First-principles data

| Crystal | Space group | Method | Result |
|---|---|---|---|
| Sr3CaRhO6 | R-3c | r²SCAN | rms thermal displacement of O atoms parallel to c at 298 K 0.077 Å; O RMS displacement ⊥ c at 298 K 0.085 Å |
| NaLiNi(PO4)F | P21/c | r2SCAN+U | rms displacement of Ni along the a axis at 298 K 0.075 Å; RMS atomic displacement (Ni, b axis, 298 K) 0.070 Å; rms thermal displacement of Ni atoms parallel to c at 298 K 0.069 Å; rms displacement of P along the a axis at 298 K 0.068 Å; RMS atomic displacement (P, b axis, 298 K) 0.065 Å; rms thermal displacement of P atoms parallel to c at 298 K 0.068 Å |